Calculated properties

According to HSE06, Ag3 Cd2 Cu1 Ge2 Se4 Te4 [P1] has a density of 5.768 g/cm³, a mean distance to the nearest neighbour of 2.534 Å, a lattice constant a of 7.445 Å, a lattice constant b of 7.516 Å, a lattice constant c of 8.644 Å and a mean distance from Ag to its 4 nearest neighbours of 2.708 Å.